DFT results

r²SCAN+U+V (U and V by linear response) predicts that NaVSe$_2$ (R$\bar{3}$m) (element: V) has a largest atomic magnetic moment from r²SCAN+U+V of 2.09 Bohr magnetons.
r²SCAN+U+V (U and V by linear response) gives AgCrF7 (C2/m) (element: Ag) a largest atomic magnetic moment from r²SCAN+U+V of 0.95 Bohr magnetons.
r²SCAN+U+V (U and V by linear response) predicts that MnFeF$_6$ (C2/c) (element: Mn) has a largest atomic magnetic moment from r²SCAN+U+V of 4.09 Bohr magnetons.